- amorphous Si28B6P4O75 (BPSG, 3 B : 2 P : 14 Si), one H2 molecule, at one cell's bottleneck, in a ring of 7 Si, 1 B, 3 P and 11 O atoms, centred 2.42 Å from the nearest atom of the undisturbed glass, closest contact H to O 2.25 Å: transition-state theory on r²SCAN+rVV10 (remark: not checked against measurements; the glass is a bond-switching model; uncertain by an order of magnitude or more; a real film may be far more permeable) log10 of the permeability in mol/(m s Pa) (that cell's, dilute gas, 25 °C) -16.4, log10 of the permeability in mol/(m s Pa) (that cell's, dilute gas, 200 °C) -15.1, log10 of the permeability in mol/(m s Pa) (that cell's, dilute gas, 400 °C) -14.4, log10 of the permeability in mol/(m s Pa) (that cell's, dilute gas, 900 °C) -13.6
- hydrogenated amorphous carbon (a-C:H) with 36% H (modelled as C96H54), one Ar atom: transition-state theory on PBE0-D3(BJ) on r²SCAN+rVV10 geometries (remark: not checked against measurements; the glass is a bond-switching model; uncertain by an order of magnitude or more; a real film may be far more permeable) log10 of the permeability in mol/(m s Pa) (dilute gas, 25 °C, median over 5 cells) -49.3, log10 of the permeability in mol/(m s Pa) (dilute gas, 200 °C, median over 5 cells) -36.2, log10 of the permeability in mol/(m s Pa) (dilute gas, 400 °C, median over 5 cells) -29.6
- densified vitreous SiO2, one triplet O2 molecule, at one cell's bottleneck, in a ring of 7 Si and 7 O atoms, centred 1.87 Å from the nearest atom of the undisturbed glass, closest contact O to O 2.36 Å: transition-state theory on r²SCAN+rVV10 (remark: not checked against measurements; the glass is a bond-switching model; the search can miss sites where the gas takes an electron or reacts; uncertain by an order of magnitude or more; a real film may be far more permeable) log10 of the permeability in mol/(m s Pa) (that cell's, dilute gas, 25 °C) -48.7, log10 of the permeability in mol/(m s Pa) (that cell's, dilute gas, 200 °C) -36.6, log10 of the permeability in mol/(m s Pa) (that cell's, dilute gas, 400 °C) -30.4, log10 of the permeability in mol/(m s Pa) (that cell's, dilute gas, 900 °C) -24.0
- H-containing amorphous SiOCN (11 at.% H, simulated as Si40O40N18C10H14), one N2 molecule, at one cell's bottleneck, in a ring of 8 Si, 1 C, 2 N and 5 O atoms, centred 2.14 Å from the nearest atom of the undisturbed glass, closest contact N to H 2.38 Å: transition-state theory on r²SCAN+rVV10 (remark: not checked against measurements; the glass is a bond-switching model; for the intact gas, which may also react with the glass; uncertain by an order of magnitude or more; a real film may be far more permeable) log10 of the permeability in mol/(m s Pa) (that cell's, dilute gas, 25 °C) -20.9, log10 of the permeability in mol/(m s Pa) (that cell's, dilute gas, 200 °C) -18.7, log10 of the permeability in mol/(m s Pa) (that cell's, dilute gas, 400 °C) -17.5